Simulation summary

| Compound | Space group | Functional | Result |
|---|---|---|---|
| HfTa2C3 | P63/mcm | r²SCAN | mean atomic volume 11.5 Å³ per atom |
| NiGe₂ (nickel digermanide) | Fm3̄m | r²SCAN | ΔEf -0.12 eV/atom |